crystal, symmetry, expt., theory, remark, theoretical band gap [eV]
FrPb₂Ta₃O₁₀, "Amm2, no. 38", -, HSE06 hybrid DFT, -, 3.59
LuPbBi, P4/nmm, -, r2SCAN+rVV10, -, 0.00
Hg₄SiS₆, "Cc, no. 9", -, HSE06 hybrid DFT, -, 1.28
NaNi₂S₃, "R3̄m, no. 166", -, HSE06 hybrid DFT, -, 1.38
Rb₂AgRhF₆, "Fm3̄m, no. 225", -, HSE06 hybrid DFT, -, 3.81
PbBrCl3, P-1, -, HSE06 hybrid DFT, -, 3.16
Pb₂LuSbO₆, "P2₁/c, no. 14", -, HSE06 hybrid DFT, -, 3.74
KCl₃ (potassium trichloride), "Pbca, no. 61", -, DD-r2SCANH, -, 5.53
CuAl₅Se₈, "F4̄3m, no. 216", -, r2SCAN meta-GGA, -, 1.13
ZnNi(CN)₄ (zinc tetracyanonickelate), "I4̄m2, no. 119", -, HSE06 hybrid DFT, -, 4.31
MoO₃ (molybdenum trioxide), "Cc, no. 9", MoO3 (Pnma): band gap = 2.9 eV (direct), DD-r2SCANH with spin-orbit coupling, -, 4.00
δ-lithium aluminate, -, -, HSE06 hybrid DFT, -, 8.15
LiCl (lithium chloride), "P6₃/mmc, no. 194", LiCl (phase not stated): band gap = 9.4 eV (minimum gap), r2SCAN meta-GGA, -, 7.24
ZnBeSe₂, "Cm, no. 8", -, DD-r2SCANH with spin-orbit coupling, -, 3.82
Zn3SbBr3, Pmm2, -, HSE06 hybrid DFT, -, 1.49
ScAl2O3N, R3m, -, GW (G0W0 from r2SCAN), -, 6.66
weberite-type Sm₃NbO₇, "C222₁, no. 20", -, HSE06 hybrid DFT, 4f levels left out, 4.37
TiMo₂C₂, "P3̄m1, no. 164", -, DFT (PBEsol), -, 0.00
Th₂PoTe, "Fm3̄m, no. 225", -, r2SCAN meta-GGA, -, 0.00
Ca2GaSbO6, P21/c, -, DD-r2SCANH with spin-orbit coupling, -, 5.51
double perovskite Cs₂AgAsCl₆, "Fm3̄m, no. 225", -, r2SCAN meta-GGA, -, 1.50
Mg₂RuH₆, "I4/m, no. 87", -, HSE06 hybrid DFT, -, 4.55
InAlF₄, "P4/mmm, no. 123", -, HSE06 hybrid DFT, -, 3.94
Li₂IrPd, "Pmm2, no. 25", -, r2SCAN meta-GGA, -, 0.00
cubic Na3PSe4, I-43m, -, HSE06 hybrid DFT, -, 2.09
SrHgPb, "P6₃mc, no. 186", -, HSE06 hybrid DFT, -, 0.00
YCu₅Sn, "Pnma, no. 62", -, r2SCAN meta-GGA, -, 0.00
h-BN, P63/mmc, "band gap = 6.0 eV (hexagonal (α-BN), approximate)", HSE06 hybrid DFT, -, 5.54
GdIr4B4, P42/n, -, r2SCAN meta-GGA, -, 0.00
Cs₄RbAu₂Cl₃, "Amm2, no. 38", -, r2SCAN+rVV10, -, 1.80
SrB12H12, P31c, -, HSE06 hybrid DFT, -, 7.11
12R-PbI2, R-3m, "PbI2 (hexagonal, P-3m1): band gap = 2.3 eV (300 K, direct)", DD-RSH-CAM with spin-orbit coupling, -, 2.59